AgTlSnCl3F3 in P1, #1 was studied in DFT-LDA, where its calculated band gap Eg equals 2.4 eV.